DFT results

compound  case  method  remark  quadrupole coupling C_Q of ⁶⁷Zn [MHz]
low-density a-InGaZnO₄ (ρ = 5.24 g/cm³)  Zn atom (bonded to 4 O; 2.36 Å from the defect) at interstitial H (charge -1; as a hydroxyl; nearest metals Zn at 2.4 Å, Zn at 2.4 Å, Ga at 2.6 Å, In at 2.9 Å and In at 3.5 Å)  HSE06 on r2SCAN geometries  such values missed their lab check; a learned potential made the glass; it may ionize in a larger cell; metals trap two of the electrons, and in HSE06 such forms are almost never as stable as charge +1  -11.2